First-principles data

According to HSE06, the (110) surface of MgLa2Al (Fm-3m) (10.8 Å film) has a workfunction of 3.1 eV.

At the MGGAC level, F6PdSb(001) surface (#225) (12.5 Å film) shows a workfunction of 6.4 eV.

At the r²SCAN level, a (10-10) film of MgNY3 (about 8 Å thick ({211} on the underlying cubic axes), with Lu for the outermost Y) shows a workfunction of 3.1 eV.

According to r²SCAN, Cd replacing Ga (Cd_Ga) in a sheet of BiGaSb2Se6 (1 in 4) (remark: doubtful) has a workfunction of 5.7 eV.

At the LDA level, a sheet of Hf2TaSe3Te3 (Cm) (2 layers) shows a workfunction of 5.0 eV.

According to MVS, the (111) surface of YbTl3 (Pm-3m) (5.4 Å film) (remark: doubtful) has a workfunction of 3.7 eV.

At the HSE06 level, AgCePb(10-10) surface (#186) (8.4 Å film) shows a workfunction of 4.5 eV.

According to HSE06, a (001) film of AlSe2Y3 (about 13 Å thick (on the ordered crystal's own axes), with Sc for the outermost Y) has a workfunction of 3.1 eV.

At the r²SCAN level, a (001) film of CoNi2 (about 12 Å thick ({111} on the underlying cubic axes), with Pt for the outermost Ni) shows a workfunction of 5.4 eV.

According to r²SCAN, a sheet of AsHf2SiTe2 (remark: doubtful) has a workfunction of 4.3 eV.

At the vdW-DF level, AuNbRu(100) surface (#63) (4.6 Å film) shows a workfunction of 4.1 eV.

According to PBEsol, In2SbTe(110) surface (#123) (9.1 Å film) (remark: doubtful) has a workfunction of 4.3 eV.

According to PBEsol, a (100) film of C4Hf5N (about 11 Å thick ({310} on the underlying cubic axes), with O for the outermost C) has a workfunction of 2.3 eV.

According to HSE06, Mo5Nb6Pt(001) surface (#71) (6.8 Å film) has a workfunction of 4.7 eV.

At the PBEsol level, Hf3Zn2(110) surface (#123) (4.6 Å film) shows a workfunction of 4.2 eV.

At the PBEsol level, Co3Nb(100) surface (#59) (8.2 Å film) shows a workfunction of 4.8 eV.